Formation energy: calculated and measured

C15 ZrZn2 (Fd-3m)
- experiment: -148 kJ/mol, or -0.512 eV/atom (formation enthalpy, 298 K)
- calculated, PBE0: -0.334 eV/atom
- calculated, HSE06: -0.331 eV/atom
- calculated, r2SCAN: -0.374 eV/atom
- calculated, PBE: -0.304 eV/atom
- calculated, optB88-vdW: -0.295 eV/atom

TlSe (I4/mcm)
- experiment: -61.3 kJ/mol, or -0.318 eV/atom (formation enthalpy, 298 K)
- experiment: -61.1 kJ/mol, or -0.317 eV/atom (formation enthalpy, tetragonal, 298 K)
- experiment: -14.65 kcal/mol, or -0.3176 eV/atom (formation enthalpy, 298 K)
- calculated, HSE06+D3: -0.339 eV/atom
- calculated, LDA: -0.234 eV/atom
- calculated, PET-OMAD-S (machine-learned potential): -0.248 eV/atom

Cs2ZnCl4 (Pnma)
- experiment: -1340.5 kJ/mol, or -1.9847 eV/atom (formation enthalpy, 298.2 K, solution calorimetry)
- calculated, r²SCAN+rVV10: -2.043 eV/atom
- calculated, r2SCAN: -1.985 eV/atom

PbSeO4 (P21/c)
- experiment: -609.2 kJ/mol, or -1.052 eV/atom (formation enthalpy, 298 K)
- experiment: -148 kcal/mol, or -1.07 eV/atom (formation enthalpy, single crystal, 298 K)
- experiment: -609.6 kJ/mol, or -1.053 eV/atom (formation enthalpy, 298.15 K)
- calculated, r2SCAN: -1.043 eV/atom
- calculated, r²SCAN+rVV10: -1.089 eV/atom
- calculated, HSE06: -0.931 eV/atom

YP (Fm-3m)
- experiment: -73.7 kcal/mol, or -1.6 eV/atom (formation enthalpy, NaCl type)
- calculated, PBEsol: -1.678 eV/atom
- calculated, AM05: -1.69 eV/atom
- calculated, MACE-MPA-0 (machine-learned potential): -1.644 eV/atom
- calculated, PBE: -1.685 eV/atom
- calculated, LDA: -1.751 eV/atom

diopside (CaMgSi2O6) (C2/c)
- experiment: -3206.2 kJ/mol, or -3.323 eV/atom (formation enthalpy, diopside, 298 K)
- experiment: -3202 kJ/mol, or -3.3185 eV/atom (formation enthalpy, clinodiopside, 298 K, calorimetry)
- calculated, PBE0: -3.056 eV/atom
- calculated, PBEsol: -3.008 eV/atom
- calculated, r2SCAN: -3.194 eV/atom
- calculated, LDA: -3.337 eV/atom
- calculated, PBE: -2.914 eV/atom

cerussite (PbCO3) (Pnma)
- experiment: -699.1 kJ/mol, or -1.449 eV/atom (formation enthalpy, orthorhombic, 298 K)
- calculated, PBE: -1.393 eV/atom
- calculated, PBE0: -1.411 eV/atom
- calculated, vdW-DF-cx: -1.45 eV/atom
- calculated, r2SCAN: -1.494 eV/atom
- calculated, HSE06: -1.398 eV/atom

scheelite-type KReO4
- experiment: -264.02 kcal/mol, or -1.9082 eV/atom (formation enthalpy, 298 K)
- calculated, HSE06: -1.873 eV/atom
- calculated, r2SCAN: -2.054 eV/atom
- calculated, PBE: -1.947 eV/atom
- calculated, r²SCAN+rVV10: -2.063 eV/atom
- calculated, the RPA on formation and cohesion (on r²SCAN's orbitals): -1.96 eV/atom